Task: estimate the LAK on r2SCAN geometries result for an O atom (bonded to 1 In, 1 Ga and 1 Zn; 3.39 Å from the defect) at an O vacancy with one H 4.1 Å away (charge +1; as H on metal; the missing O was bonded to 2 Ga and 1 Zn; the metals nearest to the vacant site are Zn at 2.0 Å, Ga at 2.5 Å, Ga at 3.3 Å, In at 3.6 Å and In at 3.7 Å) in low-density amorphous InGaZnO4 (4.75 g/cm³) (remark: such values missed their lab check; a learned potential made the glass; includes a lasting rearrangement of the glass).
Answer: electric quadrupole coupling constant C_Q of the O-17 nucleus 5.21 MHz

Q: What does r2SCAN give for an O atom (bonded to 3 In and 1 Zn; 3.45 Å from the defect) at two interstitial H from a split H2 (charge 0; as one H on metal and a hydroxyl; the metals nearest to either H are In at 1.8 Å, In at 2.6 Å, In at 2.6 Å, In at 2.6 Å and In at 2.7 Å) in amorphous phase of In-Ga-Zn-O with 4:1:1 cation stoichiometry (remark: such values missed their lab check; a learned potential made the glass)?
A: The electric quadrupole coupling constant C_Q of the O-17 nucleus is -3.51 MHz and the quadrupole asymmetry parameter η is 0.88.

Task: estimate the LAK on r2SCAN geometries result for an O atom (bonded to 3 Ga; 2.63 Å from the defect) at an O vacancy holding two H (charge +2; as one H on metal and a hydroxyl; the missing O was bonded to 3 Ga; nearest metals Ga at 1.6 Å, Ga at 2.6 Å, Ga at 3.0 Å, Ga at 3.3 Å and Ga at 3.3 Å) in amorphous ternary oxide containing gallium and zinc in a mole ratio of 5 to 1 (remark: such values missed their lab check; a learned potential made the glass).
Answer: electric quadrupole coupling constant C_Q of the O-17 nucleus 5.09 MHz

Q: What does HSE06 on r2SCAN geometries give for an O atom (bonded to 1 Ga and 2 Zn at 1.81 to 1.95 Å) in amorphous Ga-Zn oxide (Ga:Zn = 1:2) (defect-free, quenched sample 3) (remark: such values missed their lab check; a learned potential made the glass)?
A: The electric quadrupole coupling constant C_Q of the O-17 nucleus is 5.61 MHz.